First-principles data

Si$_2$N$_2$O in No. 36, P$_{\mathrm{Si}}$–H$_{\mathrm{i}}$ complex, charge +1, spin 1/2, about C1 symmetry, nucleus: Si with 1 O at 1.62 Å and 3 N at 1.72 to 1.74 Å, 2.82 Å from the atom with the most spin | HSE06 hybrid DFT (remark: this charge is never the stable one) | site spin magnetisation (Voronoi-cell integration): -0.001 electrons | site-projected net spin of p character (PAW sphere): -0.001 electrons | d-projected spin magnetization within the atom's PAW sphere: -0.001 electrons
o-HfO$_2$ in No. 29, V$_{\mathrm{Hf}}$, charge -3, spin 1/2, about C1 symmetry, nucleus: Hf with 7 O at 2.00 to 2.27 Å, 2.12 Å from the atom with the most spin | DD-PBE0 on HSE06 geometries (remark: this charge is never the stable one; the electron may be partly the host's own) | site spin magnetisation (Voronoi-cell integration): -0.009 electrons
4H-SiC, N$_{\mathrm{i}}$, 4H polytype, charge +2, spin 1/2, about Cs symmetry, nucleus: Si with 4 C at 1.84 to 1.90 Å, 2.65 Å from the atom with the most spin | r2SCAN on HSE06 geometries | site spin magnetisation (Voronoi-cell integration): 0.057 electrons
diamond cubic Si in No. 227, Tc$_{\mathrm{i}}$, charge -1, spin 1, about Td symmetry, nucleus: Si with 4 Si at 2.35 to 2.38 Å and 1 Tc at 2.72 Å, 2.72 Å from the atom with the most spin, mean of 6 alike | DD-PBE0 on HSE06 geometries (remark: sensitive to the k-mesh) | site spin magnetisation (Voronoi-cell integration): 0.011 electrons
InGaZnO$_4$ in No. 10, Ag$_{\mathrm{Ga}}$, Ga and Zn ordered in rows, charge +1, spin 1/2, about Cs symmetry, nucleus: Ag with 5 O at 1.97 to 2.25 Å, part of the defect, 2.25 Å from the atom with the most spin | r2SCAN on HSE06 geometries | site spin magnetisation (Voronoi-cell integration): 0.152 electrons
beta-Si$_3$N$_4$, Ta$_{\mathrm{i}}$, charge -2, spin 1/2, about C1 symmetry, nucleus: Ta with 5 N at 2.39 to 2.69 Å and 3 Si at 2.46 to 2.70 Å, part of the defect and with the most spin | r2SCAN on HSE06 geometries (remark: a lower, rearranged state exists) | site spin magnetisation (Voronoi-cell integration): 0.763 electrons
low quartz (SiO$_2$), P$_{\mathrm{Si}}$, charge 0, spin 1/2, about C2 symmetry, nucleus: Si with 4 O at 1.60 to 1.62 Å, 4.5 Å from the atom with the most spin, mean of 2 alike | r2SCAN on HSE06 geometries (remark: this charge is never the stable one) | site spin magnetisation (Voronoi-cell integration): 0.000 electrons
monoclinic ZrO$_2$ in No. 14, F$_{\mathrm{O}}$–V$_{\mathrm{O}}$ complex, charge 0, spin 1/2, on the O site with 4 Zr at a mean 2.21 Å and the O site with 3 Zr at a mean 2.09 Å, about C1 symmetry, nucleus: Zr with 7 O at 2.04 to 2.29 Å, 5.81 Å from the atom with the most spin | HSE06 hybrid DFT | site spin magnetisation (Voronoi-cell integration): 0.007 electrons | s-projected spin magnetization within the atom's PAW sphere: 0.002 electrons | d-projected spin magnetization within the atom's PAW sphere: 0.006 electrons